DFT results

[r2SCAN+rVV10] Re2I3Cl5 (P2/c): density = 5.39 g/cm^3, cohesive energy of the solid = 3.25 eV per atom
[r2SCAN+U] Sr3LaCrTc3O12 (P1): formation energy = -2.7 eV per atom
[r²SCAN] titanium platinum zinc antimonide (Ti3Pt3ZnSb2) (Cc): formation energy = -0.9 eV per atom
[r²SCAN] barium manganese arsenide (Ba2Mn3As4) (Ibam): largest local moment = 3.86 μ_B, Js = 0.00 T, absolute value of the spin polarization at EF = 0.0 %, magnetic energy difference ΔE = E_other − EFM (lowest-energy other order) = -117 meV per magnetic atom
[r2SCAN+rVV10] Rb4Tl4ZnO5 (I-4): density = 6.23 g/cm^3, energy relative to competing phases = 196 meV per atom, cohesive energy of the solid = 3.04 eV per atom
[HSEsol] RbGeCl3 (Ama2): magnetic moment = 0.0 μB per atom
[r²SCAN] BeB2O4 (Cc): average volume per atom = 7 Å3/atom
[HSE] CoSiTe (P2_1/c): calculated minimum direct energy gap = 1.29 eV
[GGA-PBEsol] Mg3Hf2Ta2S8 (P2/m): calculated minimum direct energy gap = 0.63 eV
[r²SCAN] lithium manganese phosphide (Li4Mn2P3) (Imm2) (remark: the magnetic order is undecided): largest local moment = 3.84 μ_B, Js = 0.00 T, absolute value of the spin polarization at EF = 0.0 %, magnetic energy difference ΔE = E_other − EFM (lowest-energy other order) = -1 meV per magnetic atom
[r²SCAN] Na3AsF6 (Aem2): formation energy = -2.7 eV per atom
[GGA-PBE] Gd2YO3Cl3 (Pmmn): formation energy = -3.1 eV per atom